At the rev-vdW-DF2//r²SCAN+rVV10 level, the reaction [C2H3O2]* + Ru(dmbd)(CO)3 → [C2H3O2]Ru(dmbd)(CO)2* + CO (Ru(dmbd)(CO)3 = tricarbonyl(2,3-dimethylbutadiene)ruthenium) at a full inhibitor layer of acetic acid (bound by AcOH + OH* → C2H3O2* + H2O; 3.4 per nm²) on amorphous SiO2 surface with an OH density of 4.1 nm⁻² (1.45 nm² supercell) (remark: not checked against measurements; an unconfirmed saddle; one patch of a glass that a learned potential made; the slab has a lower form) shows a transition-state energy relative to the separated reactants of 1.03 eV and an activation energy from the adsorbed state of 1.66 eV.